First-principles data

Fm-3m MgO(100) on I4/mmm Ba2ZnN2(001) by r2SCAN+rVV10 => W<sub>sep</sub> 0.630 J m⁻², minimum distance across the interface d<sub>min</sub> 2.34 angstrom, interfacial dipole energy 1.80 eV
SnS(100) [Pnma]/GaGeTe(0001) [R-3m] heterojunction by r2SCAN+rVV10 with HSE06 band edges => barrier height for holes going from SnS to GaGeTe 0.0190 eV, barrier height for electrons going from GaGeTe to SnS 0.444 eV
Ti(10-10) [P6<sub>3</sub>/mmc]/BeO(11-20) [P6<sub>3</sub>mc] Schottky contact by r2SCAN+rVV10 with HSE06 band edges (remark: this method failed a lab check: a barrier's change between two metals on one substrate) => electron barrier height 4.32 eV, hole barrier height 5.28 eV
Zn<sub>2</sub>BeP<sub>2</sub> in P4<sub>2</sub>/nmc, no. 137 by r2SCAN => bulk modulus B 74 GPa
V5B6 in Cmmm, (101) surface by r2SCAN => work function 4.64 eV
film of Y<sub>5</sub>Si<sub>3</sub>(10-10) [P6<sub>3</sub>/mcm] on SrS(100) [Fm-3m] by r2SCAN+rVV10 (remark: this method failed a lab check: work of separation) => W<sub>sep</sub> 0.971 J m⁻²
film of Ag(111) [Fm-3m] on GaSb(111)A [F-43m] by r2SCAN+rVV10 => minimum distance across the interface d<sub>min</sub> 2.71 angstrom, interfacial dipole energy 0.535 eV
Mo<sub>2</sub>C(010) [Pbcn]/TiO<sub>2</sub>(101) [P4<sub>2</sub>/mnm] Schottky contact by r2SCAN+rVV10 with HSE06 band edges (remark: this method failed a lab check: a barrier's change between two metals on one substrate) => electron barrier height 0.730 eV, hole barrier height 2.64 eV
film of Co<sub>2</sub>MnSi(110) [Fm-3m] on SrZrO<sub>3</sub>(001) [Pnma] by r2SCAN+rVV10 (remark: this method failed a lab check: work of separation) => W<sub>sep</sub> 1.51 J m⁻²
film of Gd<sub>2</sub>BiO<sub>2</sub>(101) [I4/mmm] on AlGaN<sub>2</sub>(100) [Pmc2<sub>1</sub>] [wurtzite (11-20)] by r2SCAN+rVV10 (remark: this method failed a lab check: work of separation) => W<sub>sep</sub> 1.79 J m⁻²
film of PdCoO<sub>2</sub>(01-12) [R-3m] on ZnFe<sub>2</sub>O<sub>4</sub>(110) [Fd-3m] by r2SCAN+rVV10 => minimum distance across the interface d<sub>min</sub> 1.88 angstrom, interfacial dipole energy -0.312 eV
V(110)/TiO2-ended SrTiO<sub>3</sub>(001) interface by r2SCAN+rVV10 => metal–substrate distance 1.25 angstrom
InGaAs<sub>2</sub>(100) [P-4m2] [zincblende (110)]/AlInAs<sub>2</sub>(100) [P-4m2] [zincblende (110)] heterojunction by r2SCAN+rVV10 with HSE06 band edges => barrier height for holes going from InGaAs<sub>2</sub> to AlInAs<sub>2</sub> 0.305 eV, barrier height for electrons going from AlInAs<sub>2</sub> to InGaAs<sub>2</sub> -0.534 eV
rhombohedral AlLaO<sub>3</sub> by PBEsol => D<sub>calc</sub> 6.58 g cm⁻³, energy relative to the most stable decomposition products -85 meV atom⁻¹; vs experimental value: density = 6.51 g/cm³ (pseudocubic perovskite, single crystal, 298 K)
rock salt ThC, partner: SrTiO3(001) by r2SCAN with HSE06's edges => n-type Schottky barrier height on SrTiO<sub>3</sub>(001) (r2SCAN with HSE06 band edges) 0.56 eV, r2SCAN hole SBH in contact with SrTiO<sub>3</sub>(001) using band edges from HSE06 2.78 eV
GaN–a-Al<sub>0.8</sub>Ba<sub>0.2</sub>O<sub>0.85</sub>N<sub>0.37</sub> interface by r2SCAN with hybrid band edges (remark: a learned potential made the glass) => valence band offset (barrier for holes) -0.107 eV
Fm-3m NaCl(110) on Pnma Rb2ZnCl4(001) by r2SCAN+rVV10 with HSE06 band edges => barrier height for holes going from NaCl to Rb<sub>2</sub>ZnCl<sub>4</sub> 0.727 eV, barrier height for electrons going from Rb<sub>2</sub>ZnCl<sub>4</sub> to NaCl 1.45 eV
film of Ag(111) [Fm-3m] on WTe<sub>2</sub>(001) [Pmn2<sub>1</sub>] by r2SCAN+rVV10 => W<sub>sep</sub> 0.795 J m⁻², minimum distance across the interface d<sub>min</sub> 2.77 angstrom, V<sub>CPD</sub> -0.0784 eV
P-31m Li2ZrF6(10-10) on Pnma P2O5(100) by r2SCAN+rVV10 with HSE06 band edges => barrier height for holes going from Li<sub>2</sub>ZrF<sub>6</sub> to P<sub>2</sub>O<sub>5</sub> 0.722 eV, barrier height for electrons going from P<sub>2</sub>O<sub>5</sub> to Li<sub>2</sub>ZrF<sub>6</sub> 2.10 eV
MgS(100) [Fm-3m]/LuNbO<sub>4</sub>(110) [C2/c] heterojunction by r2SCAN+rVV10 with HSE06 band edges => barrier height for holes going from MgS to LuNbO<sub>4</sub> 1.27 eV, barrier height for electrons going from LuNbO<sub>4</sub> to MgS -0.103 eV
NdPt<sub>2</sub>(110) [Fd-3m]/ZnF<sub>2</sub>(100) [P4<sub>2</sub>/mnm] Schottky contact by r2SCAN+rVV10 with HSE06 band edges (remark: this method failed a lab check: a barrier's change between two metals on one substrate; 4f levels left out) => electron barrier height 0.888 eV, hole barrier height 5.27 eV
film of NaCl(100) [Fm-3m] on BaAu<sub>2</sub>P<sub>4</sub>(111) [Fddd], lattice match 2 by r2SCAN+rVV10 => W<sub>sep</sub> 0.456 J m⁻², minimum distance across the interface d<sub>min</sub> 2.48 angstrom, interfacial dipole energy -0.955 eV
TiNBr/HfSeS heterobilayer by r2SCAN+rVV10 with HSE06 band edges (remark: this method failed a lab check: barrier for holes) => barrier height for holes going from HfSeS to TiNBr 0.806 eV
δ′-NbN, partner: Zn(0001) by r2SCAN+rVV10 => work of adhesion to Zn(0001) (r2SCAN+rVV10) 2.35 J m⁻², wetting ratio W<sub>ad</sub>/2γ with Zn(0001) (r²SCAN+rVV10) 1.98, interface energy with Zn(0001) (r2SCAN+rVV10) 1.06 J m⁻²
SnSe<sub>2</sub>/HfSeS heterobilayer by r2SCAN+rVV10 with HSE06 band edges (remark: this method failed a lab check: barrier for holes) => barrier height for holes going from HfSeS to SnSe<sub>2</sub> 0.368 eV
film of Sr<sub>2</sub>Ta<sub>2</sub>O<sub>7</sub>(010) [Cmcm] on Bi<sub>2</sub>OS<sub>2</sub>(001) [P4/nmm] by r2SCAN+rVV10 => W<sub>sep</sub> 0.606 J m⁻², minimum distance across the interface d<sub>min</sub> 2.99 angstrom, interfacial dipole energy -0.380 eV
F-43m BP(110) on Fd-3m C(111), fit 4 by r2SCAN+rVV10 with HSE06 band edges => barrier height for holes going from BP to C 0.265 eV, barrier height for electrons going from C to BP -3.09 eV
Pbca HfO2(001) on P42/mnm Bi2MgO6(100) by r2SCAN+rVV10 => W<sub>sep</sub> 2.01 J m⁻², minimum distance across the interface d<sub>min</sub> 2.01 angstrom, interfacial dipole energy 0.150 eV
Hg4InGa7O16 in Pmc21 by HSE06 with spin-orbit coupling where it matters, at 300 K => conduction-band DOS effective mass from HSE06 0.39 m_e
NaInSe<sub>2</sub>(10-14) [R-3m]/NaHoS<sub>2</sub>(10-14) [R-3m] heterojunction by r2SCAN+rVV10 with HSE06 band edges (remark: 4f levels left out) => barrier height for holes going from NaInSe<sub>2</sub> to NaHoS<sub>2</sub> 0.627 eV, barrier height for electrons going from NaHoS<sub>2</sub> to NaInSe<sub>2</sub> -0.702 eV
P6/mmm ZrB2(10-11) on Fm-3m MgO(100) by r2SCAN+rVV10 (remark: this method failed a lab check: work of separation) => W<sub>sep</sub> 1.19 J m⁻²
film of Pt(111) [Fm-3m] on Te(10-10) [P3<sub>1</sub>21] by r2SCAN+rVV10 (remark: this method failed a lab check: work of separation) => W<sub>sep</sub> 2.01 J m⁻²